1. TlYNi2O7 (space group Imma), (011) face, spin polarization neglected: r2SCAN+U (remark: may be polar) surface energy γ 1.30 J/m^2
2. SbF3 (space group Pm-3m): r²SCAN net magnetic moment μ 0.00 μB/atom
3. TbScSe2 (space group R-3m), (01-18) face: r²SCAN E_vac − EF 2.55 eV
4. xenotime YPO4: r²SCAN modulus of rigidity 65 GPa, tensile modulus 171 GPa
5. KNaMgBr2Cl2 (space group Pnma): r²SCAN compression modulus 13 GPa
6. PdSbAs (space group P2_13), (110) face: r²SCAN E_vac − EF 4.56 eV
7. D019 Fe3Sn (space group P6_3/mmc), (11-20) face: r²SCAN surface energy γ 1.44 J/m^2
8. HfSiTe (space group I4/mmm), spin-orbit: if heavy: the bands' velocities (r2SCAN, with PBEsol's spin-orbit correction) unscreened plasma frequency (r2SCAN, spin-orbit corrected where applicable) 2.88 eV
9. V2WO8 (space group P2_12_12_1), temperature: 150: Boltzmann equation in r2SCAN+U Tr(κph)/3 at 150 K from the phonon Boltzmann equation at the r2SCAN+U level 1.66 W/(m·K), smallest principal value of the lattice thermal conductivity tensor at 150 K from the Boltzmann transport equation with r²SCAN+U 1.41 W/(m·K), ratio of maximum to minimum directional lattice thermal conductivity at 150 K from the Boltzmann transport equation with r2SCAN+U 1.27, mean relative phonon linewidth at 150 K (BTE, r2SCAN+U) 3.39 %, wave-like tunneling fraction of the lattice thermal conductivity at 150 K from the Boltzmann transport equation with r2SCAN+U 35.87 %
10. YScTe2Se2 (space group P-1): HSE06 calculated bandgap 0.94 eV
11. ZnMo3Te2Se2 (space group P1): r2SCANh calculated minimum direct band gap 1.46 eV, calculated E_gap with SO coupling 1.28 eV, crystal density 7.20 g/cm^3
12. InCrS3 (space group R3c): r²SCAN average volume per atom 19.5 Å3/atom
13. Ga5Al5BiSb7As2 (space group P1): r²SCAN compression modulus 57 GPa
14. Sr(NH3)2Te (space group Fddd): r2SCAN+rVV10 net magnetic moment μ 0.00 μB/atom
15. Sc4HO3 (space group Pm-3m), (210) surface: r²SCAN surface energy γ 1.34 J/m^2
16. ScWB4 (space group P2/m), (211) surface: r²SCAN surface energy γ 2.36 J/m^2
17. LiLaPt2O4 (space group Ama2), temperature: 300: Boltzmann equation in PET-MAD, on a structure that the potential relaxed and DFT didn't directionally averaged lattice contribution to the thermal conductivity at room temperature (MLFF + BTE) 8.36 W/(m·K), lattice thermal conductivity (LTC) along the highest-LTC direction, MLFF-based BTE, 300 K 8.87 W/(m·K), Boltzmann-transport lattice thermal conductivity κl along the poorest-conducting direction at room temperature from a machine-learned force field 7.69 W/(m·K), anisotropy factor κ_lat(max)/κ_lat(min) at room temperature from the BTE with MLIP force constants 1.15, mean lattice contribution to the thermal conductivity at room temperature with all elements monoisotopic (Boltzmann equation, machine-learnt potential) 8.41 W/(m·K), average phonon broadening relative to mode frequency at room temperature from the BTE with a machine-learning force field 1.44 %
18. YIn5As6 (space group Cm): r²SCAN formation energy from the elements -0.50 eV atom⁻¹
19. Ga4GeSb2Se (space group I-42m): HSE06 calculated bandgap 0.71 eV
20. SrZnSbH (space group R-3m): r²SCAN net magnetic moment μ 0.00 μB/atom
21. Ba3Ir2O9 (space group P6_3/mmc): r²SCAN (remark: the magnetic order is undecided) net magnetic moment μ 0.00 μB/atom
22. LuTiN2 (space group R-3m): r²SCAN average volume per atom 11.2 Å3/atom
23. ScAlTeO6 (space group P312): r2SCAN, quasi-harmonic to first order r²SCAN orientation-averaged coefficient of linear thermal expansion at room temperature 5.6 ×10⁻⁶ K⁻¹, average linear thermal expansion coefficient from 300 to 1000 K calculated with r2SCAN 7.2 ×10⁻⁶ K⁻¹, r2SCAN-calculated mean Grüneisen constant at room temperature 1.09, r2SCAN thermal pressure coefficient at room temperature 2.90 MPa/K
24. BeSiS3 (space group I-42d), temperature: 300: r2SCAN+rVV10 c-axis lattice thermal conductivity at room temperature from the Boltzmann transport equation with r2SCAN 19.25 W/(m·K)
25. BiSb2As (space group P4mm): r2SCAN+rVV10 average volume per atom 29.0 Å3/atom
26. Cs2AgSbSe4 (space group P-1): HSE06 calculated minimum direct band gap 1.78 eV, calculated E_gap with SO coupling 1.74 eV
27. DyScRhAg (space group F-43m): r²SCAN r2SCAN resistivity of a square wire of width 8 nm at room temperature 25.3 μΩ-cm
28. GaSiPSe (space group R3m), (0001) surface: r2SCAN+rVV10 surface energy γ 0.14 J/m^2
29. Ba3SiO (space group I4/mcm), temperature: 300, bands: hse06, doping: 20: Boltzmann transport at a constant relaxation time (r2SCAN's bands fitted to HSE06's, with spin-orbit coupling) S (p-type, 10²⁰ cm⁻³, 300 K, constant τ) 113 μV/K, inertial (conductivity) effective mass at room temperature with 10²⁰ holes/cm³ 0.39 m_e, Nv*K* for holes (p = 10²⁰ cm⁻³, T = 300 K) 3.5, maximum p-type power factor at room temperature (τ = 10 fs) 9.5 μW/(cm K²), p-type PF_max (best axis, 300 K, τ = 10 fs) 11.0 μW/(cm K²), p-type power factor anisotropy at room temperature (best-axis peak over worst-axis value at the same doping) 1.3
30. CuHg3GaTe5 (space group C222_1): r2SCAN+rVV10 compression modulus 47 GPa
31. LaTaO4 (space group Pca2_1): r²SCAN modulus of rigidity 68.3 GPa, tensile modulus 177 GPa
32. PbMoO4 (space group I41/amd), temperature: 900, bands: hse06, carriers: electrons, doping: 19: strained cells' levels (r2SCAN, without spin-orbit coupling) deformation potential constant E1 for electrons 1.3 eV